Calculated properties

With GGA-PBE, we obtain for SrMg2CdH8 (space group P-3m1) an average nearest-neighbor distance of 1.982 Å and a mean distance between the cadmium site and the 6 closest atoms of 1.966 Å.
Calculations on TaTiC<sub>2</sub> (space group P4/mmm) with GGA-PBE yield a lowest zone-centre optic mode frequency (negative when imaginary) of 232.7 1/cm.
With PBE+D3(BJ), we obtain for MoTaSSe<sub>3</sub> (space group P3m1) (-0.5% (0001) biaxial strain) a unit-cell parameter a of 3.306 Å, a c of 12.51 Å, a crystal density of 7.657 g/cm³, an average nearest-neighbor distance of 2.515 Å, a distance from tantalum to the closest atom in its first coordination shell of 2.453 Å and a longest Ta bond length in the first coordination shell of 2.585 Å.
Calculations on tetragonal perovskite TiBaO<sub>3</sub> with GW (G0W0@PBE) yield a calculated band gap of 3.3 eV. Measurements on it find a band gap of 3.3 eV (tetragonal).